According to DFT (PBEsol), Cu<sub>3</sub>Pt<sub>3</sub>Hf<sub>2</sub> in Pmmm, No. 47 has a cell volume per atom of 15.0 Å3/atom.
According to r2SCAN meta-GGA, SrCd2As2 in P-3m1 (+0.8% uniaxial strain along [0001]) has a cell volume per atom of 26.0 Å3/atom.
At the DFT-LDA level, CdAg<sub>6</sub>Ge in P4/mmm, No. 123 shows a cell volume per atom of 16.5 Å3/atom.
According to SOGGA, ordered PbS<sub>0.25</sub>Se<sub>0.75</sub> in Cmmm, No. 65 has a cell volume per atom of 27.3 Å3/atom.
According to HSE06+D3, AuAsS in Pca2<sub>1</sub>, No. 29 has a cell volume per atom of 21.9 Å3/atom.
According to rSCAN, Mn2CoPb in F-43m has a cell volume per atom of 15.6 Å3/atom.
According to DFT (PBEsol), PdRh<sub>2</sub> in P-3m1, No. 164 has a cell volume per atom of 13.8 Å3/atom.
At the HSE06 hybrid DFT level, ZnBaSb<sub>2</sub> in P4/nmm, No. 129 (+0.8% (001) biaxial strain) shows a cell volume per atom of 30.6 Å3/atom.
At the MACE-MPA-0 (machine-learned potential) level, CrTa<sub>11</sub> in Cmmm, No. 65 shows a cell volume per atom of 17.6 Å3/atom.
According to PET-OMAD-S (machine-learned potential), HfIn<sub>2</sub>SiO<sub>7</sub> in Cm, No. 8 (uniaxial strain ε = +1.6% along [001]) has a cell volume per atom of 13.6 Å3/atom.
According to r2SCAN meta-GGA, WAg in Pm-3m (at 3 GPa) has a cell volume per atom of 16.1 Å3/atom.
According to PET-MAD-S 1.6 (machine-learned potential), AlIn<sub>2</sub>Cd<sub>3</sub> in Cmmm, No. 65 (-2.4% (001) biaxial strain) has a cell volume per atom of 22.6 Å3/atom.